DFT results

RPBE predicts that TiSi₂ [Cmcm] (remark: not checked against measurements) has an energy of formation of a Schottky defect per formula unit in the dilute limit of 2.43 eV, an E_f of an antisite pair at infinite separation of 4.43 eV, an EFP(Ti) for a non-interacting vacancy and interstitial of 6.11 eV and an EFP(Si) for a non-interacting vacancy and interstitial of 4.84 eV. DFT (PBEsol) gives Pt₂Si [I4/mmm] (remark: not checked against measurements) an energy of formation of a Schottky defect per formula unit in the dilute limit of 3.88 eV, an E_f of an antisite pair at infinite separation of 5.57 eV, an EFP(Pt) for a non-interacting vacancy and interstitial of 3.77 eV and an EFP(Si) for a non-interacting vacancy and interstitial of 4.02 eV. RPBE predicts that Al₃Li [Pm3̄m] (remark: not checked against measurements) has an energy of formation of a Schottky defect per formula unit in the dilute limit of 3.16 eV, an E_f of an antisite pair at infinite separation of 0.49 eV, an EFP(Al) for a non-interacting vacancy and interstitial of 3.10 eV and an EFP(Li) for a non-interacting vacancy and interstitial of 2.53 eV. DFT (r2SCAN) predicts that Zr2Si [I4/mcm] (remark: not checked against measurements; uses lower magnetic states in which it wasn't relaxed) has an energy of formation of a Schottky defect per formula unit in the dilute limit of 10.15 eV, an E_f of an antisite pair at infinite separation of 5.98 eV, an EFP(Zr) for a non-interacting vacancy and interstitial of 10.11 eV and an EFP(Si) for a non-interacting vacancy and interstitial of 6.46 eV. DFT (r2SCAN) gives Al2Sc [Fd-3m] (remark: not checked against measurements) an energy of formation of a Schottky defect per formula unit in the dilute limit of 5.22 eV, an E_f of an antisite pair at infinite separation of 3.18 eV, an EFP(Al) for a non-interacting vacancy and interstitial of 5.56 eV and an EFP(Sc) for a non-interacting vacancy and interstitial of 7.43 eV.